At the r2SCAN meta-GGA level, Mg₃Ag₅ (Pmma, No. 51) (spin-paired calculation) shows a cell volume per atom of 18 Å³/atom.
According to r2SCAN meta-GGA, Ca₉In₁₀Si₁₂O₄₈ (F222, No. 22) has a ρ of 4.67 g/cm^3 and a signed distance to the hull of all other phases (positive above) of 34 meV atom⁻¹.